First-principles data

crystal; space group; case; theory; remark; result; experiment
hexagonal Ti2RhPtGa2; P-6m2, hexagonal; under biaxial strain of +2.4% in the (0001) plane; BLYP; -; "density of states within about 0.2 eV of the Fermi energy 0.561 states/eV per atom; elastic strain energy 13.87 meV per atom; mean in-plane stress σ_∥ (positive = tensile) 5.750 GPa"; -
AlB2-type YB2; -; -; HSEsol; -; calculated band gap 0.0 eV; band gap 0 eV (metallic, no gap)
Sn2Se3; R-3m; on the lattice of Sn2Te3; r2SCAN+rVV10; -; frequency of the lowest Γ-point optical mode (negative values denote imaginary frequencies) 42.19 cm⁻¹; -
tetragonal YNi2Zn4; I4/mmm, tetragonal; -; WC; -; enthalpy of formation -0.3 eV atom⁻¹; -
triclinic ordered SrMo0.5W0.5O3; P-1, triclinic; -; GGA-PBEsol; -; enthalpy of formation -2.5 eV atom⁻¹; -
GaBP2; P-4m2; -; GGA-PBEsol; -; calculated band gap 0.2 eV; -
monoclinic ordered Sn2Te0.5S2.5; Cm, monoclinic; -; r2SCAN+rVV10; -; "density of states within about 0.4 eV of the Fermi energy 0.339 states/eV per atom; G_Hill 17.14 GPa; Young's modulus E in the Hill approximation 44.23 GPa; highest zone-center phonon frequency of the computed cell 273.7 cm⁻¹; Hill-averaged Poisson ratio 0.290"; -
tetragonal YIn4N5; I-4m2, tetragonal; -; LDA; -; density of states within about 0.2 eV of the Fermi energy 0.041 states/eV per atom; -
tetragonal ordered Mg0.5Hg0.5GeP2; I-4, tetragonal; -; GGA-PBEsol; doubtful; "mean high-frequency relative permittivity 12.71; static refractive index n(0) averaged over directions 3.565"; -
rhombohedral NaFeS3; R-3, rhombohedral; under biaxial strain of -2% in the (0001) plane; GGA-PBEsol; -; frequency of the lowest Γ-point optical mode (negative values denote imaginary frequencies) 19.55 cm⁻¹; -
NaCaAt3; P63/mmc; -; r²SCAN; -; "length of lattice vector a 8.536 Å; unit-cell edge length c 7.705 Å; mass density 4.734 g/cm^3; average distance from each atom to its closest neighbor 3.415 Å; shortest bond length from At to its first coordination sphere 3.201 Å; first-shell At bond distance (max.) 3.201 Å"; -
monoclinic ordered Al0.25Ga0.75Se; C2, monoclinic; -; LDA; doubtful; harmonic mean of the directional hole effective masses 0.534 m_0; -